- (110)-oriented B2 VMn surface, 15.9 Å thick film: PBEsol (remark: doubtful) DOS within ~0.2 eV of E_F 0.689 states/eV per atom
- InGaO₃ in Cm, neutral In-on-Ga antisite defect (InGa) (6-fold site), 30 atoms per supercell: HSE06@PBE calculated largest gap near E_F 3.069 eV, calculated energy of the lowest unoccupied state relative to the highest occupied state 3.069 eV [lab value: undoped InGaO3 (β-Ga2O3 type, C2/m): band gap 3.3 eV (approximate)]